compound; space group; case; functional; a-axis lattice constant [Å]; lattice constant c [Å]; average distance from the impurity site to the 6 nearest atoms [Å]; change in cell volume per atom [%]
In₃Te₄; R3̄m, No. 166; Gd dopant on an In site (site 1 of 2), 1 in every 12 substituted; rVV10; 4.412; 40.88; 3.146; 1.465